DFT results

compound, space group, system, functional, remark, result
Co7FeMn2, "P1, No. 1", -, DFT (PBEsol), -, net magnetization 1.94 μ_B/atom
Al3Cu3NbTa, "P4mm, No. 99", "neutral Cu vacancy (next to 4 Al, 4 Cu and 4 Nb), 32-site supercell", rev-vdW-DF2, -, density of states within about 0.4 eV of the Fermi energy 0.541 states/eV per atom
KRbAl2As2O, P-1, -, PBEsol+D3(BJ), doubtful: it includes the strain energy of another functional's geometry, formation energy -1.19 eV atom⁻¹
Sr7Ca3, P-1, "(001) surface, 10.2 Å film", optB88-vdW, -, computed E_gap 0.00 eV
IrRu5Ti6, "Immm, No. 71", "Mn atom occupying a Ti lattice site (next to 2 Ir and 6 Ru), 1 out of 12", DFT (PBEsol), doubtful: it relaxed to a cell whose proportions differ from the given one's by over 8%, density of states within about 0.4 eV of the Fermi energy 0.366 states/eV per atom; spin polarization near EF 18.35 %; total magnetization of the cell 4.472 Bohr magnetons; maximum atom-resolved spin moment 3.617 Bohr magnetons
NiGeP3, "Cc, No. 9", -, HISS, -, computed E_gap 0.00 eV
AlAg7 (100) surface, "I4/mmm, No. 139", 6.1 Å thick film, r2SCAN+SOC, -, density of states within about 0.2 eV of the Fermi energy 0.292 states/eV per atom
Cd3S2Te, "P3m1, No. 156", -, HSE06 hybrid DFT, -, mean atomic volume 28.5 Å3/atom
AlLaGe2, -, "thin (001)-oriented layer, about 7 Å thick, orientation given in the ordered crystal's axes, with tin in place of the outermost aluminum", DFT (PBEsol), -, average nearest-neighbour interatomic distance 2.678 angstrom; vertical distance between the top and bottom atoms 6.357 angstrom; substituent–host nearest-neighbor distance in the film 2.659 angstrom
Ru2SrGe2, "I4/mmm, No. 139", "As atom occupying a Ge lattice site, 1 out of 10", DFT-LDA, doubtful: it includes the strain energy of another functional's geometry, substitution energy E_sub -0.51 eV
V6RhNi, Pm-3, -, DFT (PBEsol), -, formation energy -0.25 eV atom⁻¹
BaMg2AgGa, I4mm, "neutral Ba vacancy, 25-atom cell, from the pure elements", r2SCAN meta-GGA, -, formation energy 2.83 eV
alpha-MoB2, "P6/mmm, No. 191", "Nb atom occupying a Mo lattice site, doped with 12.5% niobium", BEEF-vdW, -, density of states within about 0.4 eV of the Fermi energy 0.493 states/eV per atom
rocksalt AmP (001) surface, -, 11.2 Å thick film, MS-B86bl, -, workfunction 3.45 eV
FeRbCs2F6, "Fm-3m, No. 225", "Mn atom occupying a Fe lattice site, 1 out of 4", HSE06 hybrid DFT, doubtful, computed largest Eg near the Fermi energy 3.373 eV
BaSrGe3, Cmcm, "(001) surface, 8.4 Å film", DFT (PBEsol), -, density of states within about 0.2 eV of the Fermi energy 0.444 states/eV per atom
CaCo2B2N, I4/mmm, "(100) surface, 6.9 Å film", HSE12s, -, net magnetization 0.57 μ_B/atom
HfPd2In, P4/mmm, -, r2SCAN+SOC, doubtful: it includes the strain energy of another functional's geometry, formation energy -0.67 eV atom⁻¹
AuTi6As2 (10-10) surface, "P-62m, No. 189", 6.1 Å thick film, r2SCAN+D3(BJ)-ATM+SOC, doubtful: it includes the strain energy of another functional's geometry, surface formation energy 2.21 J m-2
Al2InZn2, -, "thin (100)-oriented layer, about 10 Å thick, orientation given in the ordered crystal's axes, with magnesium in place of the outermost indium", HSE06 hybrid DFT, -, computed E_gap 0.00 eV
PuSe, Fm-3m, "W substituting for Pu, 1 in 16", DFT (PBEsol), -, density of states within about 0.4 eV of the Fermi energy 2.832 states/eV per atom; spin polarization near EF 89.01 %; total magnetization of the cell 84.47 Bohr magnetons; maximum atom-resolved spin moment 5.065 Bohr magnetons
CmAs, "Fm-3m, No. 225", -, DFT (PBEsol), -, net magnetization 3.47 μ_B/atom
Fe4Mo, "I4/m, No. 87", -, MACE-MPA-0 (machine-learned potential), -, formation energy 0.07 eV atom⁻¹
ordered PbS0.25Se0.25Te0.5, "Pm, No. 6", "neutral S-on-Se antisite defect, 32-atom supercell, elemental reference states", r2SCAN meta-GGA, -, formation energy 0.11 eV
SrRhZn, Pnma, -, PET-OMat-S (machine-learned potential), -, lowest zone-center optical phonon frequency (negative if imaginary) 58.76 cm⁻¹
ordered Ga2.5Al1.5N3P, "Cm, No. 8", "Sn atom occupying a P lattice site (next to 3 Al and 1 Ga), 1 out of 4", DFT-LDA, -, density of states within about 0.4 eV of the Fermi energy 0.054 states/eV per atom
PdNiCs2C4N4Br2, "I4/mmm, No. 139", -, r2SCANh, -, maximum atom-resolved spin moment 1.664 Bohr magnetons
RuCrMo2N4, "P-3m1, No. 164", -, r2SCAN meta-GGA, without LO-TO splitting, highest Γ-point phonon frequency 602 cm⁻¹
InZn5Zr6 (001) surface, "Immm, No. 71", 13.1 Å thick film, HSE06 hybrid DFT, -, workfunction 3.99 eV
GeBiTe3, "P21/m, No. 11", -, optB86b-vdW, -, density of states within about 0.4 eV of the Fermi energy 0.532 states/eV per atom
Ag2In, I41/amd, "(001) surface, 12.6 Å film", PET-OMat-S (machine-learned potential), -, surface formation energy 0.56 J m-2
Ba3Fe2BiO9, P-3m1, "neutral Bi-on-Fe antisite, 30-atom cell, from the pure elements", r2SCAN meta-GGA, -, formation energy 1.52 eV